Simulation summary

B20 cobalt monosilicide, neutral point defect B_i, in the cobalt-rich limit, using a cell of 32 atoms by PET-OMat-S+D3(BJ) (machine-learned potential) => defect formation energy 3.06 eV
RbZn4As3 [P4/mmm], neutral Rb vacancy, 32-atom cell, from the pure elements by SevenNet-l3i5 (machine-learned potential) => defect formation energy 1.66 eV
Hf2Ta2NbC5 [R-3m] by DFT-r2SCAN => unit-cell edge length a 3.207 Å, lattice parameter c 39.23 Å
osmium disulfide [Pnnm, #58], (100) facet, film thickness 4.5 Å by DFT-r2SCAN => electron work function 5.12 eV
TiFe [Pm-3m, #221] by DFT-PBE => electronic density of states near the Fermi level (within about 0.4 eV) 0.405 states/eV per atom
MnP-type NiSi [Pnma], Ga substituting for Si, 1 in 16 by DFT-r2SCAN => substitutional energy 0.19 eV
ordered AlP0.5As0.5 [Pmn2_1, #31], (110) facet, film thickness 6.8 Å by PW91 => calculated E_g (direct) 1.875 eV
hexagonal Ge2Bi2Te5, neutral point defect Ge_i, vs. pure elements, 36 atoms/cell by LAK (remark: doubtful: it includes the strain energy of another functional's geometry) => defect formation energy 2.79 eV
Be2Co4GaGe [R-3m], (11-20) surface, 5.8 Å film by DFT-PBEsol => electron work function 4.97 eV
hP12-tungsten diboride, neutral point defect V_B (site 1 of 3), in the boron-rich limit, using a cell of 48 atoms by revTPSS (remark: doubtful: it includes the strain energy of another functional's geometry) => defect formation energy 2.77 eV
TiCoSi [Pnma, #62], (001) facet, film thickness 3.4 Å by DFT-PBE => surface energy 2.41 J/m²
molybdenum disulphide, free-standing 2D crystal by revPBE => E_vac − E_VBM 5.73 eV
Si2CGe [Pmc2_1, #26], (110) facet, film thickness 9.0 Å by DFT-PBE => electron affinity (EA) 4.25 eV
Ga5AlSbP5 [Cm, #8] by PBE+D3(BJ) => reciprocal of the direction-averaged inverse hole effective mass 0.185 m_e
Hf2Al3 [Fdd2], (100) surface, 9.5 Å film by DFT-r2SCAN => electron work function 3.98 eV
LuNi4P2 [P4_2/mnm, #136], (001) facet, film thickness 7.1 Å by DFT-PBEsol => surface energy 2.16 J/m²
Pd4Se [P-42_1c, #114], (001) facet, film thickness 11.3 Å by MACE-MPA-0 (machine-learned potential) => surface energy 1.04 J/m²
K2MgCrF6 [I4/mmm, #139] by PET-OMat-S (machine-learned potential) => arithmetic mean of the Voigt and Reuss shear moduli 32.36 GPa, Hill-averaged Young's modulus 81.90 GPa, highest Gamma-point phonon wavenumber of the calculated cell 499.4 1/cm, Poisson's ratio (Voigt–Reuss–Hill average) 0.265, longitudinal sound velocity v_l (polycrystalline) 5.722 km/s, S-wave velocity of the polycrystalline material 3.234 km/s
Sc3GaAl2N6 [P1, #1] by DFT-PBEsol => unit-cell edge length a 3.335 Å, b 4.929 Å, lattice parameter c 9.046 Å
InGaNAs [R3m], (11-20) surface, 7.4 Å film by PW91 => electron affinity (EA) 4.45 eV
Cs3CuO [P63/mmc] by DFT-PBEsol => unit-cell edge length a 7.764 Å, lattice parameter c 6.975 Å
YMn6Sn4Ge2 [P6/mmm, #191] by MACE-MPA-0 (machine-learned potential) => enthalpy of formation -0.26 eV per atom
YSeH [P-6m2, #187], point defect N_Se, on 1 of 8 sublattice sites by DFT-r2SCAN (remark: doubtful: the moment doesn't fit the electron count, so bands are partly filled on this k-mesh) => net spin magnetic moment per cell 0.778 μB, largest single-site spin moment (m_max) 0.475 μB
ScY2AlN4 [P-42m], neutral Y vacancy, 32-atom cell by DFT-PBEsol => net spin magnetic moment per cell 3 μB, largest single-site spin moment (m_max) 0.399 μB
TiTaAl6 [C2/m, #12], (010) facet, film thickness 9.5 Å by MACE-MPA-0 (machine-learned potential) => surface energy 1.92 J/m²
NiZnS4 [P2_1/c, #14], (010) facet, film thickness 8.6 Å by DFT (LDA) => electronic density of states near the Fermi level (within about 0.2 eV) 0.492 states/eV per atom
InScZnO4 [R3m], neutral Zn vacancy, 28-atom cell, from the pure elements by DFT-r2SCAN => defect formation energy 6.12 eV
NiAs-type chromium monotelluride, point defect I_Te, 16.7% I doping by DFT (LDA) => electronic density of states near the Fermi level (within about 0.4 eV) 0.780 states/eV per atom, spin polarisation near the Fermi level 27.21 %, net spin magnetic moment per cell 20.93 μB, largest single-site spin moment (m_max) 3.229 μB
PrFe2GaSb [I4mm, #107] by SevenNet-l3i5 (machine-learned potential) (remark: doubtful: it relaxed to a cell whose proportions differ from the given one's by over 8%) => lowest zone-center optical phonon frequency (negative if imaginary) 86.54 1/cm
Si4C3Sn [P3m1, #156] by PET-MAD-S 1.6 (machine-learned potential) => C44 88.70 GPa, highest Gamma-point phonon wavenumber of the calculated cell 821.9 1/cm
Cu2TlS2 [I4/mmm, #139], (101) facet, film thickness 7.1 Å by WC (remark: doubtful: it includes the strain energy of another functional's geometry) => surface energy 0.44 J/m²
InGa2N3 [Cmc2_1, #36], (100) facet, film thickness 5.0 Å by HSE06@PBE => E_vac − E_VBM 6.73 eV